First-principles data

DFT-LDA run on tetragonal H5InNa2 (#123) finished: E_form = -0.05 eV atom⁻¹